DFT results

At the PBE0-D3(BJ)//ωB97X-D3(BJ) level, the gas-phase dissociative electron attachment e⁻ + InCl2(dmp) → InCl2 + dmp⁻ (dmp: 3-dimethylaminopropyl) (remark: not checked against measurements) shows a thermodynamic energy threshold E_thr at 0 K of 3.50 eV.